ordered Mg0.5Zn0.5Te [R3m]; r2SCAN+rVV10; elastic constant C11: 71.4 GPa; elastic constant C12: 31.3 GPa; elastic constant C13: 28.0 GPa; elastic constant C33: 80.2 GPa; elastic constant C44: 14.3 GPa; elastic constant C14: -5.7 GPa
MnZnSrF6 [P312]; r2SCAN+U; elastic constant C11: 109 GPa; elastic constant C12: 63.8 GPa; elastic constant C13: 57.2 GPa; elastic constant C33: 76.9 GPa; elastic constant C44: 36.7 GPa; elastic constant C15: 10.8 GPa
SnLa2F8 [C2/m]; r²SCAN; elastic constant C44: 49.8 GPa; elastic constant C55: 29.4 GPa; elastic constant C66: 33.8 GPa; elastic constant C15: -27.4 GPa; elastic constant C25: 0.2 GPa; elastic constant C35: -2.1 GPa
In4Mg2Sr3 [C2/m]; r²SCAN; elastic constant C46: -4.8 GPa